SevenNet-0+D3(BJ) (machine-learned potential) predicts that a 2D slab of HgSO4 (mercuric sulfate) (Pmn21) (2 layers thick) has a cleavage energy of 0.7 J/m2.

GGA-PBE predicts that a neutral titanium-on-hafnium antisite (Ti_{Hf}) in TiHfSr2O6 (I4/m) (40 atoms per supercell) has an average nearest-neighbor outward relaxation at the defect site of -0.070 Å and a largest displacement magnitude among host-lattice atoms of 0.137 Å.

r2SCAN meta-GGA predicts that a platinum-for-palladium substitution (Pt_{Pd}) in MoSi2-type Pd2Hf (substitution level 1/18) has a DOS within ~0.4 eV of E_F of 0.497 states/eV per atom.

r2SCAN meta-GGA predicts that a molybdenum-for-antimony substitution (Mo_{Sb}) in Na3SbSeS3 (R3m) (substitution level 1/4) has a theoretical maximum bandgap in the neighbourhood of the Fermi energy of 1.397 eV and a theoretical energy gap between occupied and unoccupied states of 0.000 eV.

SevenNet-l3i5 (machine-learned potential) predicts that cubic europium dichloride has a cell volume per atom of 28 Å^3/atom.

PBE0@PBE predicts that a (010) slab of LiInSe2 (lithium indium selenide) (Pna21) (8.6 Å thick film) has a theoretical lowest direct band-gap energy E_dir of 3.415 eV. When bulk LiInSe2 (orthorhombic, Pna21) is measured, the band gap is 2.86 eV (direct).

GGA-PBEsol gives the CuAgZr4 (100) surface (C2/m) (11.4 Å thick film) a theoretical electronic band gap of 0.0 eV.

PBE+D3(BJ) predicts that a 2D slab of NbTaPdSe6 (Cm) (2 layers thick) has a WF of 5.2 eV.